Simulation summary

According to DFT-HSE06, Fe2SiGe (space group P4/mmm) has a V/N of 11 Å³ per atom.
At the DFT-r2SCAN level, SrCa4O5 (space group C2/m) (-0.8% biaxial strain in the (001) plane) shows a lattice parameter along the a axis of 11.34 Å, a unit-cell edge length b of 3.413 Å, a c-axis lattice parameter of 8.469 Å, a density of 3.808 g/cm³, a ⟨dNN⟩ of 2.374 Å and a smallest first-neighbour distance of calcium of 2.352 Å.
At the DFT-PBEsol level, V₂Rh₃ (space group Immm, orthorhombic) (pressurized to 12 GPa) shows a V/N of 13 Å³ per atom.
According to optB88-vdW, HfCuGe (space group P63/mmc) has an electronic DOS in a window of about ±0.2 eV centered on the Fermi energy of 0.359 states/eV per atom.
According to DD-r2SCANH, In₃Ga₂P₄As (space group Imm2, orthorhombic) (-1.5% (001) biaxial strain) has a theoretical energy gap of 1.5 eV.
At the DFT-HSE06 level, Ba₃SrSi₂S₈ (space group C2, monoclinic) shows a lowest zone-center optical phonon frequency (negative if imaginary) of 46.59 1/cm.
According to DFT-r2SCAN, Be2Ge2BiSb3 (space group C2) has a density of 5.882 g/cm³, a ⟨dNN⟩ of 2.507 Å, a lattice parameter along the a axis of 13.29 Å, a unit-cell edge length b of 5.905 Å, a c-axis lattice parameter of 5.926 Å and a ∠(a, c) of the conventional cell of 116.4 °.
According to DFT-r2SCAN, ScInAl2O6 (space group P-3m1) (at 4 GPa) has a V/N of 10 Å³ per atom.
At the vdW-DF-cx level, PtGeSi (space group Imm2, orthorhombic) shows an electronic DOS in a window of about ±0.2 eV centered on the Fermi energy of 0.416 states/eV per atom and a mean carrier speed at the Fermi energy of 8.388 10⁵ m/s.
At the DFT-HSE06 level, tin carbide (space group P4₂/mnm, tetragonal) (remark: doubtful: the pseudopotential, basis or grid may have caused an error) shows a theoretical lowest direct bandgap of 2.578 eV.
According to MACE-MPA-0 (machine-learned potential), TiPd₂Zn₃ (space group P4mm, tetragonal) has an enthalpy of formation of -0.4 eV atom⁻¹.
At the DFT-PBEsol level, BaMg₂P₂ (space group Fddd, orthorhombic) (remark: without LO-TO splitting) shows a highest phonon wavenumber at q = 0 (without LO–TO splitting) of 382 1/cm.
At the DFT-r2SCAN level, IrPS (space group P213) shows a lowest zone-center optical phonon frequency (negative if imaginary) of 139.2 1/cm, a relative permittivity εr (electronic contribution, averaged over directions) of 13.02, a directionally averaged long-wavelength refractive index of 3.608 and a birefringence n∥ − n⊥ relative to the optic axis of 0.000.
According to DFT-r2SCAN, Sr2CuO3 (space group Immm) (+2% uniaxial strain along [001], other dimensions held) has a ⟨dNN⟩ of 2.167 Å, a smallest first-neighbour distance of copper of 1.964 Å and a longest Cu bond length in the first coordination shell of 1.965 Å.
At the DFT-PBEsol level, RbScSe₂ (space group R3̄m, rhombohedral) shows a density of 4.484 g/cm³, a ⟨dNN⟩ of 2.879 Å, a lattice parameter along the a axis of 3.976 Å, a c-axis lattice parameter of 23.40 Å and an average distance from the Sc site to its 6 nearest neighbors of 2.724 Å.
At the evGW0@PBEsol level, Sc₂InAlN₄ (space group P2/m, monoclinic) (under uniaxial strain of +3.6% in the [100] direction, other dimensions fixed) shows a theoretical lowest direct bandgap of 2.983 eV.